1. Ga3AlP4 [P-43m], P-site As (As(P)), ordered alloy: r2SCAN with HSE06 band edges sole stable charge state 0.00 e
2. MgZnSe2 [P-4m2], Mg-site Be (Be(Mg)), ordered alloy: HSE06 hybrid DFT sole stable charge state 0.00 e
3. rhombohedral Bi2Te3 [R-3m], Mo on Bi's site: HSE06 hybrid DFT (remark: this method missed its lab check) sole stable charge state 0.00 e
4. MgZn7Se8 [F-43m], Se-site O (O(Se)), ordered-alloy host, Wyckoff position 16e, coordinated by 3 Zn and 1 Mg (mean bond length 2.47 Å): r2SCAN with HSE06 band edges sole stable charge state 0.00 e
5. BiSbTe3 [P2/m], Bi-site P (P(Bi)), ordered alloy: DD-RSH-CAM (remark: this method missed its lab check) sole stable charge state 0.00 e
6. Al4Sb3As [P-43m], Ar interstitial (Ar(i)), ordered alloy: HSE06 hybrid DFT (remark: a lower state may be missing; this method missed its lab check) sole stable charge state 0.00 e
7. Ge4SeS3 [P-1], Na interstitial (Na(i)), ordered alloy: r2SCAN+rVV10 with HSE06 band edges (remark: the carriers may be the host's own; a lower state may be missing; a further charge may be stable) sole stable charge state 1 e
8. stibnite Sb2S3, K interstitial (K(i)): HSE06 hybrid DFT (remark: the carriers may be the host's own; a lower state may be missing; a further charge may be stable; this method missed its lab check) sole stable charge state 1 e